orthorhombic TaRh2 (Cmcm, orthorhombic); MGGAC; theoretical band-gap energy: 0.00 eV
(010) monoclinic LaInO3 surface (P21/m, monoclinic), thickness t = 6.1 Å; DFT-PBEsol; ionization potential: 5.19 eV
rhombohedral SrPd2Ga (R-3m, rhombohedral), neutral V_Ga (site 1 of 2), 48-atom host supercell, chemical potentials taken from the elemental phases; PET-OMAD-S (machine-learned potential); formation energy: 1.85 eV
trigonal Sc6PtBi2 (P31m, trigonal), neutral Pt_i, 27-site supercell; MS-PBEl; density of electronic states g(E) within roughly 0.4 eV on either side of the Fermi level: 0.920 states/eV per atom
tetragonal TaPd5Al4 (P4/mmm, tetragonal); DFT-PBEsol; density of electronic states g(E) within roughly 0.2 eV on either side of the Fermi level: 0.441 states/eV per atom; Voigt–Reuss–Hill shear modulus: 66.31 GPa; modulus of elasticity (Hill average): 177.5 GPa; stiffness matrix element C11: 245.8 GPa; stiffness matrix element C12: 137.8 GPa; stiffness matrix element C13: 164.1 GPa
BiInSe3 (Pnma), (100) surface, 4.9 Å film; DFT-HSE06; electron affinity: 4.70 eV
monoclinic Mo4Se3Te5 (Pm, monoclinic), Sb_Se (site 1 of 3), 1 of 6 replaced; SCAN (remark: doubtful: it includes the strain energy of another functional's geometry); substitution energy: 1.82 eV
Zr4InC2S (P-6m2); DFT-HSE06; density of electronic states g(E) within roughly 0.2 eV on either side of the Fermi level: 0.180 states/eV per atom